Calculated properties

Q: What does r2SCAN meta-GGA give for a Ga atom (bonded to 4 O at 1.81 to 1.89 Å) in a-In-Ga-O (cation ratio In:Ga = 1:2) (sample 7, generated by quenching, no defect introduced) (remark: such values missed their lab check; a learned potential made the glass)?
A: The C_Q(⁷¹Ga) is 20.4 MHz and the asymmetry parameter of the nuclear quadrupole interaction is 0.86.

Q: What does r2SCAN meta-GGA give for a Ga atom (bonded to 4 O at 1.82 to 1.94 Å) in a-Ga-Zn-O (cation ratio Ga:Zn = 5:1) (sample 6, generated by quenching, no defect introduced) (remark: such values missed their lab check; a learned potential made the glass)?
A: The C_Q(⁷¹Ga) is -23.6 MHz and the asymmetry parameter of the nuclear quadrupole interaction is 0.66.

Q: What does HSE06 on r2SCAN geometries give for a Ga atom (bonded to 4 O at 1.82 to 1.88 Å) in a-In–Ga–Zn–O with cation ratio In:Ga:Zn = 3:2:1 (sample 4, generated by quenching, no defect introduced) (remark: such values missed their lab check; a learned potential made the glass)?
A: The C_Q(⁷¹Ga) is 10.6 MHz.

Q: What does HSE06 on r2SCAN geometries give for a Ga atom (bonded to 4 O; 3.90 Å from the defect) at an O vacancy (charge +2; the missing O was bonded to 1 In and 2 Ga; nearest metals Ga at 2.0 Å, In at 2.1 Å, In at 2.8 Å, Ga at 3.0 Å and Ga at 3.1 Å) in a-InGaZnO4 (cooling rate 270 K/ps) (remark: such values missed their lab check; a learned potential made the glass)?
A: The C_Q(⁷¹Ga) is 9.4 MHz.

Task: estimate the r2SCAN meta-GGA result for a Ga atom (bonded to 4 O; 3.61 Å from the defect) at interstitial H (charge -1; as H on metal; nearest metals Zn at 1.7 Å, Zn at 1.8 Å, Zn at 1.9 Å, Zn at 2.6 Å and Zn at 3.3 Å) in a-Ga-Zn-O (cation ratio Ga:Zn = 1:2) (remark: such values missed their lab check; a learned potential made the glass; usually not the lowest form at this charge).
Answer: C_Q(⁷¹Ga) -3.9 MHz and asymmetry parameter of the nuclear quadrupole interaction 0.85

Q: What does HSE06 on r2SCAN geometries give for a Ga atom (bonded to 6 O at 1.92 to 2.27 Å) in a-In-Ga-O (cation ratio In:Ga = 1:5) (sample 7, generated by quenching, no defect introduced) (remark: such values missed their lab check; a learned potential made the glass)?
A: The C_Q(⁷¹Ga) is 18.7 MHz.

Q: What does HSE06 on r2SCAN geometries give for a Ga atom (bonded to 5 O; 3.99 Å from the defect) at an O vacancy (charge 0; the missing O was bonded to 3 Ga; nearest metals Ga at 1.4 Å, Ga at 1.5 Å, Ga at 2.3 Å, Ga at 3.3 Å and Ga at 3.3 Å) in glassy Ga2O3 (remark: such values missed their lab check; a learned potential made the glass)?
A: The C_Q(⁷¹Ga) is -14.2 MHz.

Task: estimate the HSE06 on r2SCAN geometries result for a Ga atom (bonded to 4 O at 1.81 to 1.87 Å) in a-In–Ga–Zn–O with cation ratio In:Ga:Zn = 3:1:1 (sample 6, generated by quenching, no defect introduced) (remark: such values missed their lab check; a learned potential made the glass).
Answer: C_Q(⁷¹Ga) 13.4 MHz

Q: What does LAK on r2SCAN geometries give for a Ga atom (bonded to 4 O; 3.44 Å from the defect) at interstitial H (charge -1; as H on metal; nearest metals Zn at 1.7 Å, Zn at 1.8 Å, In at 3.0 Å, Ga at 3.0 Å and In at 3.2 Å) in a-In–Ga–Zn–O with cation ratio In:Ga:Zn = 2:1:2 (remark: such values missed their lab check; a learned potential made the glass; usually not the lowest form at this charge)?
A: The C_Q(⁷¹Ga) is 9.7 MHz.

Task: estimate the HSE06 on r2SCAN geometries result for a Ga atom (bonded to 5 O; 3.51 Å from the defect) at interstitial H (charge -1; as H on metal; nearest metals Ga at 1.7 Å, In at 1.9 Å, In at 2.3 Å, Zn at 3.2 Å and Ga at 3.5 Å) in a-In–Ga–Zn–O with cation ratio In:Ga:Zn = 3:1:2 (remark: such values missed their lab check; a learned potential made the glass; usually not the lowest form at this charge; the sign means little, as η is near 1).
Answer: C_Q(⁷¹Ga) -8.3 MHz

Q: What does LAK on r2SCAN geometries give for a Ga atom (bonded to 4 O; 3.63 Å from the defect) at an O vacancy (charge 0; the missing O was bonded to 2 In and 2 Ga; nearest metals In at 1.7 Å, Ga at 1.7 Å, In at 2.1 Å, Ga at 2.9 Å and Ga at 3.6 Å) in a-In-Ga-O (cation ratio In:Ga = 2:1) (remark: such values missed their lab check; a learned potential made the glass; includes a lasting rearrangement of the glass)?
A: The C_Q(⁷¹Ga) is 15.9 MHz.

Task: estimate the r2SCAN meta-GGA result for a Ga atom (bonded to 5 O at 1.91 to 1.97 Å) in amorphous Ga-Zn oxide (Ga:Zn = 2:1) (defect-free, quenched sample 4) (remark: such values missed their lab check; a learned potential made the glass; the sign means little, as η is near 1).
Answer: C_Q(⁷¹Ga) -12.7 MHz and asymmetry parameter of the nuclear quadrupole interaction 0.96